At the optB88-vdW//r2SCAN+rVV10 level, the reaction tBuCOOH → O2CtBu* + H* (by O-H scission, opening one of the surface's Si-N bonds; tBuCOOH = pivalic acid) on a-Si$_{3}$N$_{4}$ with an areal density of 4.3 per nm² for NH$_{2}$ and 4.3 per nm² for NH (1.16 nm² surface unit cell) (remark: not checked against measurements; its edge-sharing tetrahedra may be unusually reactive; one patch of a glass that a learned potential made; the slab has a lower form) shows a reaction energy before product desorption, relative to the separated reactants of -1.48 eV.

At the r2SCAN level, Ti at the Σ3 symmetric tilt boundary with (112) boundary plane and [1-10] tilt axis in fcc Rh (A = 0.71 nm² per solute) (remark: not checked against measurements) shows a free-surface segregation energy, ΔE$_{seg}$^FS, relative to substitutional solute in bulk Rh, for the lowest-energy site on either fracture surface (negative = segregation favored) of -0.30 eV.

At the HSE06 level, a Fe substitutional on Ga (Fe$_{Ga}$) in β-Ga$_{2}$O$_{3}$ (S = 5/2 center of charge 0 and roughly Cs symmetry, on the Ga site coordinated by 6 O at 2.00 Å on average) shows a total net spin on iron atoms of 4.31 electrons, a total net spin on gallium atoms of 0.04 electrons and a total net spin on oxygen atoms of 0.65 electrons.

At the optB88-vdW//rev-vdW-DF2 level, the reaction Ru(Me-amd)2(CO)2(g) + 2 AlH3(N(CH3)3)(g) → Ru(s) + 2 AlH2(Me-amd)(g) + 2 N(CH3)3(g) + 2 CO(g) + H2(g) (Me-amd: N,N'-dimethylacetamidinate) (remark: this method missed its lab check, putting depositions too far uphill) shows an E$_{elec}$(products) − E$_{elec}$(reactants) of 0.71 eV, a reaction free energy at 200 °C with each gas at 1 bar of -2.37 eV, a reaction free energy at 300 °C with each gas at 1 bar of -2.95 eV and a reaction free energy at 400 °C with each gas at 1 bar of -3.52 eV.

According to HSE06, interstitial Au in monoclinic HfO2 (P21/c) (net spin 0 μB at charge +3 and 1 μB at charge +2) (remark: one charge is never the lowest (negative U); such values missed their lab check) has a Franck–Condon energy E$_{FC}$ in final charge state +3, from the ground-state geometry of initial charge state +2 of 1.30 eV, a HR factor, q = +3, starting at the q = +2 geometry of 25, an effective vibrational energy ħΩ of the charge +3 state along the +3/+2 configuration coordinate of 46 meV, a Franck–Condon energy E$_{FC}$ in final charge state +2, from the ground-state geometry of initial charge state +3 of 1.42 eV, a HR factor, q = +2, starting at the q = +3 geometry of 30 and an effective vibrational energy ħΩ of the charge +2 state along the +3/+2 configuration coordinate of 42 meV.

According to HSE06 ΔSCF on r2SCAN+rVV10 geometries, a Nb atom (bonded to 5 F, and to O of the surface) of intact adsorbed NbF5 on (101) face of alpha-cristobalite SiO$_{2}$ carrying 4.9 hydroxyls per square nanometre as single silanols (surface coverage 0.61 nm⁻²) (remark: its lab check passed, but had no case like this; its calibration, in a metal, may not carry over; less sure, as electrons probably drifted into a level that the hole pulls down; less sure for a transition metal in a compound) has a Nb 3d5/2 core ionization energy (relative to the vacuum level of the surface with no adsorbate, calibrated using one experimental peak) of 216.15 eV.

According to PBE0-D3(BJ)//ωB97X-D3(BJ), gaseous SiHF2 (name: difluorosilyl radical) (remark: not checked against measurements) has an ionisation energy (vertical) of 9.76 eV, a VEA of 0.98 eV and a negative-ion vertical detachment energy of 2.17 eV.

According to LC-ωPBE-D3(BJ)/SMD//B3LYP-D4, the hydrolytic scission of the Si–O linkage of Si(NHSiH$_{3}$)(OSiH$_{3}$)(OH)-OSiH$_{3}$, a molecular model of silicon oxynitride, facilitated by H$_{3}$PO$_{4}$ in aqueous medium (with 3 extra explicit water molecules and 1 M etchant, via an associative route other than the lowest route identified) (remark: this method missed its lab check) has an overall free-energy barrier ΔG‡ (25 °C, largest climb from the reactants or any earlier minimum) of 86.4 kJ mol⁻¹.

According to r2SCAN+rVV10, Pca21-phase HfO$_{2}$ doped with 3.12% La and 3.12% Sc (cation-site basis) and containing 1.56% compensating O vacancies (O-site basis) (fully relaxed, single Hf$_{30}$LaScO$_{63}$ SQS) has an effective coordination number of La of 6.3, an average first-shell bond length of La of 2.394 angstrom, an effective coordination number of Hf of 6.7, an average first-shell bond length of Hf of 2.128 angstrom, an effective coordination number of Sc of 6.7 and an average first-shell bond length of Sc of 2.166 angstrom.

At the optB88-vdW//rev-vdW-DF2 level, an adlayer of NH2 on Si-terminated C54-TiSi2(111) (1.36 nm² cell) (remark: not checked against measurements; the surface itself rearranges; may be far too high, as forms that rebuild the surface were set aside) shows an adsorbate formation energy averaged over the layer, 11.7 nm⁻², with chemical potentials set by NH$_{3}$(g) and H$_{2}$(g) of -0.54 eV, an adsorbate formation energy averaged over the layer, 13.2 nm⁻², with chemical potentials set by NH$_{3}$(g) and H$_{2}$(g) of -0.47 eV and an adsorbate formation energy averaged over the layer, 15.4 nm⁻², with chemical potentials set by NH$_{3}$(g) and H$_{2}$(g) of -0.31 eV.

At the rev-vdW-DF2//r2SCAN+rVV10 level, the reaction Ti* + 4 F* + 2 HCl(g) → Ti vacancy + TiF2Cl2(g) + 2 HF(g) at a top Ti atom (originally bonded to 4 O and 2 F) on fluorinated anatase TiO$_{2}$(101), with 10.3 F per nm² (surface unit cell of 1.16 nm²) (remark: r2SCAN+rVV10 missed its lab check on which materials etch) shows a ΔE$_{overall}$ per atom removed of 3.34 eV.

According to r2SCAN+rVV10, the reaction Ru(dmpd)2 → Ru(dmpd)* + dmpd* (Ru(dmpd)2 = bis(2,4-dimethylpentadienyl)ruthenium) on amorphous MoO$_{3}$ with 4.1 × 10¹⁴ OH/cm² (model of Mo native oxide) (1.46 nm² surface unit cell) (remark: this method missed its lab check on barriers; from a constrained structure, not a true saddle; one patch of a glass that a learned potential made) has a TS energy relative to separated reactants of 0.84 eV.

At the r2SCAN level, an In atom (bonded to 6 O; 2.94 Å from the defect) at interstitial H (charge +1; as a hydroxyl; nearest metals Ga at 2.4 Å, In at 2.6 Å, In at 2.7 Å, In at 2.9 Å and In at 3.0 Å) in amorphous 1:2:1 indium-gallium-zinc oxide (remark: not checked against measurements; a learned potential made the glass; without the cell's charged background, about 0.2 eV higher per unit of positive charge; with the core hole its sign may differ) shows an initial-state chemical shift of the In 1s binding energy from its mean in the defect-free film of -0.21 eV and a change in the atom's initial-state In 1s binding energy on introducing the defect of 0.05 eV.

According to r2SCAN+rVV10, SiH$_{2}$I$_{2}$ on unpassivated CoSi$_{2}$(111), Si-Co-Si trilayer-terminated (coverage 0.91 per nm², reacted: split into SiH2 (on Co and Si) and 2 × I (on Co and Si), 2 I-Si bonds opened) (remark: not checked against measurements; other products may be lower) has a reactive adsorption energy E$_{ads}$ vs. gas-phase adsorbate (more negative = stronger binding) of -2.81 eV.

According to LAK on r2SCAN geometries, an O atom (bonded to 1 In, 2 Ga and 2 Zn at 1.95 to 2.52 Å) in InGaZnO$_{4}$ (amorphous) (undefected host, quenched structure no. 6) (remark: such values missed their lab check; a learned potential made the glass) has an oxygen-17 quadrupolar coupling C_Q of 1.37 MHz.

At the PBEsol on HSE06 geometries level, a Cu substitutional on Hf (Cu$_{Hf}$) in HfZrO$_{4}$ (Pc, no. 7) (polar orthorhombic phase, Hf and Zr in alternate (001) planes, charge +2, spin 3/2, about C1 symmetry, nucleus: Zr with 7 O at 2.02 to 2.27 Å, 4.8 Å from the atom with the most spin) (remark: hardly checked against measurements for such a metal; a lower, rearranged state exists; the isotropic part lacks core polarization) shows a Zr-91 spin-dipolar hyperfine constant A$_{dip}$ (A∥ = A$_{iso}$ + 2A_dip) of -0.09 MHz.